We ran DFT-HSE06 on N on P's site next to a vacancy of Ga in zinc-blende GaP (space group F-43m) (charge -1, spin 1, about C3v symmetry, nucleus: P with 3 Ga at 2.34 to 2.36 Å, with the most spin, mean of 3 alike) and found that its Voronoi spin population of the atom is 0.469 electrons, its site-projected net spin of s character (PAW sphere) is 0.029 electrons, its integrated p spin density inside the atomic PAW sphere is 0.249 electrons and its Nd↑ − Nd↓ in the atom's PAW sphere is -0.001 electrons.
We ran r2SCAN on HSE06 geometries on the complex formed by a substitutional aluminum impurity at the silicon site and a hydrogen interstitial defect in hafnon (hafnium silicate) (charge +1, spin 1/2, about C1 symmetry, nucleus: Si with 4 O at 1.62 to 1.63 Å, 3.43 Å from the atom with the most spin) and found that its Voronoi spin population of the atom is -0.001 electrons.
When a substitutional iridium impurity at the silicon site in α-quartz silica (charge -1, spin 1, about C2 symmetry, nucleus: Ir with 4 O at 1.94 to 1.95 Å, part of the defect and with the most spin) is calculated with DFT-HSE06, the Voronoi spin population of the atom is 1.436 electrons, the site-projected net spin of s character (PAW sphere) is 0.088 electrons, the integrated p spin density inside the atomic PAW sphere is 0.018 electrons, the Nd↑ − Nd↓ in the atom's PAW sphere is 1.339 electrons and the f-projected spin magnetization within the atom's PAW sphere is 0.001 electrons.
We ran r2SCAN on HSE06 geometries on B on Al's site next to Zr on Al's site in wurtzite AlN (space group P63mc) (charge -1, spin 1, about Cs symmetry, nucleus: Zr with 5 N at 2.13 to 2.60 Å, part of the defect and with the most spin) (remark: sensitive to the k-mesh) and found that its Voronoi spin population of the atom is 0.939 electrons.
When the complex formed by substitutional aluminum and a carbon vacancy in cubic carbon (space group Fd3̄m) (charge 0, spin 1/2, about Cs symmetry, nucleus: C with 3 C at 1.51 to 1.52 Å and 1 Al at 2.06 Å, with the most spin) is calculated with r2SCAN on HSE06 geometries, the Voronoi spin population of the atom is 0.269 electrons.
We ran PBEsol on HSE06 geometries on the complex formed by a substitutional gallium impurity at the tin site and a substitutional tantalum impurity at the tin site in tetragonal rutile tin dioxide (charge +1, spin 1/2, about Cs symmetry, nucleus: Ta with 6 O at 1.90 to 2.06 Å, part of the defect, 4.83 Å from the atom with the most spin) and found that its Voronoi spin population of the atom is -0.001 electrons.
When the complex formed by a substitutional nitrogen impurity at the oxygen site and a missing yttrium atom in cubic yttrium oxide (charge +1, spin 1/2, on the Y site with 6 O at a mean 2.28 Å, about C1 symmetry, nucleus: Y with 6 O at 2.21 to 2.43 Å and 1 N at 2.87 Å, 2.87 Å from the atom with the most spin) is calculated with PBEsol on HSE06 geometries, the Voronoi spin population of the atom is 0.013 electrons.
When substitutional sulfur in diamond cubic silicon (charge +1, spin 1/2, about Td symmetry, nucleus: Si with 4 Si at 2.36 Å, 6.59 Å from the atom with the most spin, mean of 12 alike) is calculated with r2SCAN on HSE06 geometries, the Voronoi spin population of the atom is 0.000 electrons.
When a substitutional nickel impurity at the silicon site in 3C-silicon carbide (space group F4̄3m) (3C polytype, charge 0, spin 1, about Cs symmetry, nucleus: C with 4 Si at 1.88 to 1.89 Å, 4.76 Å from the atom with the most spin, mean of 4 alike) is calculated with r2SCAN on HSE06 geometries, the Voronoi spin population of the atom is 0.024 electrons.
We ran r2SCAN on HSE06 geometries on the complex formed by a substitutional nitrogen impurity at the oxygen site and a substitutional nitrogen impurity at the oxygen site in monoclinic zirconia (charge -1, spin 1/2, on the O site with 4 Zr at a mean 2.21 Å and the O site with 4 Zr at a mean 2.21 Å, about Ci symmetry, nucleus: O with 4 Zr at 2.15 to 2.30 Å, 2.79 Å from the atom with the most spin, mean of 2 alike) (remark: this charge is never the stable one) and found that its Voronoi spin population of the atom is 0.015 electrons.
When the complex formed by a missing oxygen atom and a hydrogen interstitial defect in A-type lanthanum oxide (charge -3, spin 1, on the O site with 4 La at a mean 2.39 Å, about C3v symmetry, nucleus: La with 7 O at 2.37 to 2.79 Å, 3.87 Å from the atom with the most spin, mean of 3 alike) is calculated with r2SCAN on HSE06 geometries (remark: not fully relaxed), the Voronoi spin population of the atom is 0.043 electrons.
When the complex formed by a substitutional nitrogen impurity at the phosphorus site and a substitutional oxygen impurity at the phosphorus site in zinc-blende indium phosphide (space group F4̄3m) (charge 0, spin 1/2, about Cs symmetry, nucleus: P with 4 In at 2.56 Å, 6.55 Å from the atom with the most spin, mean of 2 alike) is calculated with DFT-HSE06, the Voronoi spin population of the atom is 0.012 electrons, the site-projected net spin of s character (PAW sphere) is 0.002 electrons and the integrated p spin density inside the atomic PAW sphere is 0.006 electrons.